Calculated properties

| Formula | Space group | Functional | Remark | ΔH_f [eV per atom] | measured |
|---|---|---|---|---|---|
| NaZr₂SbTe₂ | R3̄m, no. 166 | MACE-MPA-0 (machine-learned potential) | - | -0.85 | - |
| NbZrCN | R3m, no. 160 | rVV10 | - | -1.12 | - |
| Cu3AuSn2 | P-3m1 | MS0 | - | 0.06 | - |
| gallium arsenide | P4₂/mnm, no. 136 | DFT (r2SCAN) | - | -0.37 | GaAs (F-43m): formation enthalpy = -71 kJ/mol (298 K) |
| NbMo2 | Cmmm | PET-OMAD-S (machine-learned potential) | - | -0.09 | - |
| cesium sodium zinc fluoride Cs₂NaZnF₆ | Fm3̄m, no. 225 | hybrid DFT (HSE06) | - | -2.37 | - |
| magnesium palladium antimonide Mg₂Pd₃Sb | P3̄m1, no. 164 | DFT-LDA | - | -0.66 | - |
| Mg2AsP7 | P1 | TPSS | - | -0.35 | - |
| magnesium lanthanum copper phosphide MgLaCu₂P₂ | P3̄m1, no. 164 | vdW-DF-C09 | - | -0.72 | - |
| Ta₂W₃Ti₄ intermetallic | P3̄m1, no. 164 | hybrid DFT (HSE06) | doubtful: it includes the strain energy of another functional's geometry | 0.13 | - |
| AgIn₃Sb₂Te₂ | P4̄m2, no. 115 | optB88-vdW | - | -0.16 | - |
| titanium molybdenum silicide Ti₂MoSi₆ | C222, no. 21 | DFT (r2SCAN) | - | -0.51 | - |
| LiLa₂AuO₂Se₂ | P4̄m2, no. 115 | DFT (PBEsol) | - | -2.21 | - |
| HfRuRhAl intermetallic | F4̄3m, no. 216 | PET-OMAD-S (machine-learned potential) | - | -0.94 | - |
| K₂NaH₂F | Cmcm, no. 63 | vdW-DF-cx | - | -1.18 | - |
| Li2HgSiSe4 | I-4 | hybrid DFT (HSE06) | - | -0.84 | - |